Simulation summary

interstitial O near the interface of SiO₂ on the polar faces of 4H-SiC, 0.6 Å into the amorphous SiO2 from interface 2, the C face, (000-1), of 4H-SiC against SiO2, bonded to 1 C + 2 Si at charge +2, bonded to 2 Si at charge -2 by HSE06 hybrid DFT (remark: one site in one model; one charge is only metastable; its depth differs with its charge; this method missed its lab check) => +2/0 CTL referenced to the 4H-SiC VBM -0.18 eV, thermodynamic charge-transition level ε(+2/0) below the conduction-band minimum of 4H-SiC 3.31 eV, +2/0 trap level above the valence band edge of amorphous SiO₂ 2.14 eV, EC − Et (+2/0, a-SiO₂) 5.33 eV